DFT results

| Formula | Space group | Case | Functional | Result |
|---|---|---|---|---|
| orthorhombic La2Cu2AlGa5 | Amm2, orthorhombic | - | MACE-MPA-0 (machine-learned potential) | formation energy -0.54 eV/atom |
| tetragonal Ti2Rh | I4/mmm, tetragonal | substitutional Na impurity at the Rh site (NaRh), 1 in 9 | SevenNet-l3i5 (machine-learned potential) | substitution energy 4.25 eV |